rev-vdW-DF2 gives a 2D sheet of tetragonal SnO (3-layer slab) a cleavage energy Ecl of 0.4 J m-2.

PBE predicts that w-BN in P63mc has a length of lattice vector a of 2.555 Å, a c of 4.225 Å, a density of 3.452 g/cm3, a mean nearest-neighbour (NN) spacing of 1.567 Å and a minimum distance between any two atoms of 1.567 Å. Measurements on BN (P63mc) find a = 2.55, c = 4.213 Å (wurtzite) and a density of 3.48 g/cm³ (wurtzite, 300 K).

LDA gives a slab cut parallel to the (110) plane of BaTe (approx. thickness 10 Å, Sr instead of the outermost Ba) an EA of 3.0 eV.

r2SCAN gives a neutral Sn-on-Nb antisite in A15 Nb3Sn in Pm-3n (32-atom cell) (remark: doubtful: the average over energy may be far from the value at the Fermi level itself, and can even change the other way) a density of electronic states g(E) within roughly 0.4 eV on either side of the Fermi level of 0.777 states/eV per atom.

PBEsol gives the α-MgH2(100) surface in P42/mnm (film thickness 20.1 Å) an E_vac − E_VBM of 6.0 eV.

PBE gives selenium-site phosphorus (P_Se) (site 1 of 4) in a sheet of Sb3GaSe4Te2 (1 of 8 replaced) (remark: doubtful) a vacuum work function of 4.9 eV.

PBE predicts that the (100) surface of FeB-type TiSi in Pnma (13.1 Å film) has a vacuum work function of 2.9 eV.

PBE gives copper-site nickel (Ni_Cu) in tetragonal CuBi2 in I4/mcm (1 of 8 replaced) a density of electronic states g(E) within roughly 0.4 eV on either side of the Fermi level of 0.510 states/eV per atom.

PBE gives PtNiGeSi in Pmc21 (remark: doubtful: it includes the strain energy of another functional's geometry) an E_f of -0.4 eV atom⁻¹.

PET-OMat-S (machine-learned potential) predicts that the neutral magnesium vacancy (V_Mg) (site 2 of 9) in monoclinic Mg17Tl6Al6 in C2 (relative to the pure elements, supercell of 29 atoms) has a defect formation energy of 0.2 eV.

PBEsol predicts that the trigonal InGaBP3(11-20) surface in P3m1 (film thickness 3.7 Å) has a surface formation energy of 0.4 J m-2.

PBEsol predicts that the (11-20) surface of InGaPSb in R3m (6.3 Å film) has a mean nearest-neighbour (NN) spacing of 2.502 Å, a z_max − z_min of the slab's atomic positions of 5.169 Å and a minimum distance between any two atoms of 2.370 Å.